{"formula": "CuGaSi", "sg": "P42/mmc", "xc": "PBE", "energy relative to the F-43m order [meV/atom]": 10.42}
{"formula": "ScInO3", "sg": "R32, no. 155", "case": "+3% (0001) biaxial strain", "xc": "PBEsol", "strain normal to the (0001) plane [%]": -2.963}
{"formula": "Pt4Ni2Ge2Si", "sg": "Amm2, no. 38", "case": "-1% (001) biaxial strain", "xc": "PBEsol", "density of states within about 0.2 eV of the Fermi level [states/eV per atom]": 0.235, "energy relative to the unstrained cell [meV/atom]": 2.330, "mean in-plane stress, positive in tension [GPa]": -2.579}
{"formula": "La3Sc", "sg": "Imm2, no. 44", "case": "-1.2% uniaxial deformation along [010]", "xc": "LDA", "remark": "doubtful: the average over energy may be far from the value at the Fermi level itself, and can even change the other way", "density of states within about 0.2 eV of the Fermi level [states/eV per atom]": 1.853}
{"formula": "BC2N", "sg": "Pmm2, no. 25", "xc": "PBEsol", "volume [Å³ per atom]": 5.8}
{"formula": "ordered Ge0.2Si0.8C", "sg": "P3m1, no. 156", "xc": "PBEsol", "hole mass (harmonic mean over directions) [m_e]": 0.564}
{"formula": "ordered MoS0.5Te1.5", "sg": "Imm2, no. 44", "case": "+0.5% (010) biaxial strain", "xc": "r2SCAN+rVV10", "electron effective mass [electron masses]": 0.61}
{"formula": "NiSi2", "sg": "Fm-3m", "case": "-2.25% uniaxial strain along [110]", "xc": "MACE-MPA-0 (machine-learned potential)", "energy relative to the unstrained cell [meV/atom]": 3.055, "uniaxial stress, positive in tension [GPa]": -3.184}